Computed values

Task: estimate the HISS result for amorphous In_3Si_1Zn_2O_x (remark: a learned potential made the glass; not checked against measurements; larger cells give narrower gaps).
Answer: calculated band gap counting localized tail states as band states 3.42 eV

Task: estimate the r2SCAN+rVV10 result for wurtzite AlN containing 8.33 at.% gallium relative to total cations (unstressed, one Al44Ga4N48 SQS, +P to −P along the lowest unconstrained path located, 48 f.u. switched) (remark: not checked against measurements).
Answer: polarisation switching barrier 94.5 meV per formula unit

Task: estimate the PBEsol ΔSCF on r2SCAN+rVV10 geometries result for a surface Mg atom (bonded to 5 O, and to W of the adsorbate; level with the adsorbate-free surface's top heavy atom) beside intact adsorbed W(CO)6 on clean MgO(100) slab (at a coverage of 0.71/nm²) (remark: its lab check passed, but had no case like this).
Answer: Mg 2p3/2 BE shift from the substrate signal 0.60 eV

Task: estimate the r²SCAN result for N on O's site in amorphous InGaZnO4 of low density (5.24 g/cm³) (mean over sites) (remark: a learned potential made the glass; not checked against measurements, and a related check on crystals missed; a single hole may be bound too weakly).
Answer: donor ionization energy (+/0) 1.22 eV, trap depth Ec − Et (0/-) 0.50 eV, trap level Et − Ev (+/0) 0.17 eV and acceptor ionization energy (0/-) 0.89 eV